{"compound": "wurtzite GaN", "space_group": "P63mc", "system": "Co on Ga's site, charge +2, no free-carrier scattering, 1e20 defects/cm³", "method": "PBEsol (partly with r2SCAN force constants) + T-matrix and Boltzmann transport", "remark": "the same calculation in r2SCAN missed its lab check on dopants that give free carriers; the change in the bonds probably reaches beyond the atoms calculated; from a small supercell, whose images affect the defect strongly", "avg. phonon-defect scattering rate (ΔM only, f = 1 THz) [ns⁻¹]": 0.0012, "avg. phonon-defect scattering rate (ΔM only, f = 1.5 THz) [ns⁻¹]": 0.0061, "avg. phonon-defect scattering rate (ΔM only, f = 2 THz) [ns⁻¹]": 0.020, "avg. phonon-defect scattering rate (ΔM only, f = 3 THz) [ns⁻¹]": 0.12, "avg. phonon-defect scattering rate (ΔM only, f = 4 THz) [ns⁻¹]": 0.68, "avg. phonon-defect scattering rate (ΔM only, f = 6 THz) [ns⁻¹]": 3.7}
{"compound": "ZnInGaO₄ (IGZO)", "space_group": "R3m, No. 160", "system": "Na incorporated on the Zn sublattice (NaZn), ordered host, 1×10²⁰ defects per cm³ in charge state -1, excluding free-carrier scattering", "method": "PBEsol (partly with r2SCAN force constants) + T-matrix and Boltzmann transport", "remark": "the same calculation in r2SCAN missed its lab check on dopants that give free carriers; the change in the bonds probably reaches beyond the atoms calculated; the real, disordered material conducts heat much less well", "avg. phonon-defect scattering rate (ΔM only, f = 1.5 THz) [ns⁻¹]": 0.22}
{"compound": "ZnSe (zinc monoselenide)", "system": "N incorporated on the Se sublattice (NSe), net charge -1 per defect, number density 1 x 10^20/cm^3, scattering by free charge carriers excluded", "method": "HSE06 (partly with r2SCAN force constants) + T-matrix and Boltzmann transport", "remark": "the same calculation in r2SCAN missed its lab check on dopants that give free carriers", "avg. phonon-defect scattering rate (ΔM only, f = 0.5 THz) [ns⁻¹]": 0.017, "avg. phonon-defect scattering rate (ΔM only, f = 1 THz) [ns⁻¹]": 0.30, "avg. phonon-defect scattering rate (ΔM only, f = 1.5 THz) [ns⁻¹]": 1.7, "avg. phonon-defect scattering rate (ΔM only, f = 2 THz) [ns⁻¹]": 7.6, "avg. phonon-defect scattering rate (ΔM only, f = 3 THz) [ns⁻¹]": 25}
{"compound": "corundum-type gallium sesquioxide", "system": "Cu incorporated on the Ga sublattice (CuGa), neutral defect with 2 unpaired electrons, concentration 1 × 10²⁰ cm⁻³", "method": "r2SCAN + T-matrix and Boltzmann transport", "remark": "this method missed its lab check; leaves out scattering by the defect's spin or reorientation", "avg. phonon-defect scattering rate (ΔM only, f = 1.5 THz) [ns⁻¹]": 0.0019, "avg. phonon-defect scattering rate (ΔM only, f = 2 THz) [ns⁻¹]": 0.0068, "avg. phonon-defect scattering rate (ΔM only, f = 3 THz) [ns⁻¹]": 0.049, "avg. phonon-defect scattering rate (ΔM only, f = 4 THz) [ns⁻¹]": 0.33, "avg. phonon-defect scattering rate (ΔM only, f = 6 THz) [ns⁻¹]": 0.81, "avg. phonon-defect scattering rate (ΔM only, f = 8 THz) [ns⁻¹]": 1.1}